Calculated properties

Ag2SnSe2S (space group #36) by r2SCAN+rVV10 -> crystal density 5.58 g/cm^3, energy above the lowest-energy combination of other phases 39 meV/atom, E_coh 3.31 eV per atom
SrCa2GeS4 (space group #144) by r2SCAN -> crystal density 3.15 g/cm^3, energy above the lowest-energy combination of other phases 46 meV/atom, E_coh 4.61 eV per atom
TiV2Tc2 (space group R-3m) by r2SCAN -> crystal density 8.17 g/cm^3, energy above the lowest-energy combination of other phases 40 meV/atom, E_coh 5.74 eV per atom, DOS at E_F 0.52 per eV per atom
Ba2Sc8In2Ga2O3 (space group #139) by r2SCAN -> crystal density 4.93 g/cm^3, E_coh 4.76 eV per atom, DOS at E_F 0.258 per eV per atom
NaTl8YTe6 (space group #87) by r2SCAN+rVV10 -> crystal density 8.22 g/cm^3, energy above the lowest-energy combination of other phases 8 meV/atom, E_coh 3.10 eV per atom
Sc3Mg2Pt3 (space group #193) by r2SCAN -> crystal density 8.44 g/cm^3, energy above the lowest-energy combination of other phases -1 meV/atom, E_coh 5.11 eV per atom, DOS at E_F 0.68 per eV per atom
ZnBeTe2 (space group #33) by r2SCAN+rVV10 -> crystal density 5.46 g/cm^3, energy above the lowest-energy combination of other phases 10 meV/atom, E_coh 3.13 eV per atom
Sc3Zr2B8Bi2 (space group #187) by r2SCAN -> crystal density 6.53 g/cm^3, energy above the lowest-energy combination of other phases 85 meV/atom, E_coh 5.99 eV per atom, DOS at E_F 0.32 per eV per atom
W3SeF16 (space group #1) by r2SCAN+rVV10 -> crystal density 5.12 g/cm^3, energy above the lowest-energy combination of other phases 30 meV/atom, E_coh 4.79 eV per atom
KDyS2 (space group #166) by HSE06 -> crystal density 4.26 g/cm^3, energy above the lowest-energy combination of other phases -195 meV/atom
In12SnSi11Se36 (space group #156) by HSE06+D3 -> crystal density 5.40 g/cm^3
TiGeO4 (space group I-4m2) by r2SCAN -> crystal density 4.65 g/cm^3, energy above the lowest-energy combination of other phases 57 meV/atom, E_coh 5.84 eV per atom
cubic CeP2O7 by r2SCAN+U -> crystal density 3.01 g/cm^3, energy above the lowest-energy combination of other phases 8 meV/atom
CsKBi2Nb2WO12 (space group C2) by r2SCAN -> crystal density 5.65 g/cm^3, energy above the lowest-energy combination of other phases 73 meV/atom, E_coh 5.47 eV per atom
PtHg2 (space group #189) by LDA -> crystal density 18.32 g/cm^3, energy above the lowest-energy combination of other phases 123 meV/atom, DOS at E_F 0.32 per eV per atom [measured: PtHg2 (PtHg2 type, tetragonal, P4/mmm): density = 15.6 g/cm³ (calculated from lattice parameters)]
SrZn7Sc16O32 (space group #215) by r2SCANh -> crystal density 4.36 g/cm^3, energy above the lowest-energy combination of other phases 42 meV/atom